## Mn2Sc2C3 in C2/m, #12
r2SCAN results
magnetic moment: 0.00 μB/atom

## Sn6Au2Co in P21/c, #14
r2SCAN results
magnetic moment: 0.00 μB/atom

## Fe4Pt15Cu in P4/mmm
r2SCAN results
magnetic moment: 0.00 μB/atom

## Ir5Co3 in Cmmm, #65
r2SCAN results
magnetic moment: 0.00 μB/atom

## FeRbS2 in C2/c, #15
r2SCAN+rVV10 results
magnetic moment: 0.00 μB/atom

## ReP2O7 in P-1, #2
r2SCAN results
magnetic moment: 0.00 μB/atom

## Ba3CaIr2O9 in C2/c
r2SCAN results
magnetic moment: 0.00 μB/atom

## MnCd4Te5 in I-4, #82
r2SCAN+rVV10 results
magnetic moment: 0.00 μB/atom

## Cu4Pd5Cr in P4/mmm, #123
r2SCAN results
magnetic moment: 0.00 μB/atom

## NiCuRb2Cl6 in I4/mmm, #139
r2SCAN+U results
magnetic moment: 0.00 μB/atom

## RbCuAsCl6 in C2
r2SCAN+rVV10 results
magnetic moment: 0.11 μB/atom

## C32H26Mn2N4O10 in P-1, #2
r2SCAN+rVV10 results
magnetic moment: 0.07 μB/atom

## CoPt3O8 in R-3m
r2SCAN+rVV10 results
magnetic moment: 0.00 μB/atom

## Ru2Zn6Ga in C2/m
r2SCAN results
magnetic moment: 0.00 μB/atom

## ZnY3Si2 in Pnma, #62
r2SCAN results
magnetic moment: 0.00 μB/atom

## Sn2Rh3Hf2 in R3m, #160
r2SCAN results
magnetic moment: 0.14 μB/atom

## Au3Zr2Mg in P4/mmm, #123
r2SCAN results
magnetic moment: 0.00 μB/atom

## ZrYSb in I4/mmm, #139
r2SCAN+rVV10 results
magnetic moment: 0.11 μB/atom

## Li6Rh2O7 in P-1
r2SCAN results
magnetic moment: 0.13 μB/atom

## C8H20F6N4O6PRh2 in P-1, #2
r2SCAN+rVV10 results
magnetic moment: 0.02 μB/atom

## Ta4Mn11O21 in P-3c1, #165
r2SCAN+U results
magnetic moment: 0.00 μB/atom

## Ga2Ru2Y in I4/mmm, #139
r2SCAN results
magnetic moment: 0.17 μB/atom

## CrO5P in P-1, #2
r2SCAN+U+rVV10 results
magnetic moment: 0.14 μB/atom

## Pu2BaK2O7 in I4/mmm, #139
r2SCAN+U results
magnetic moment: 0.00 μB/atom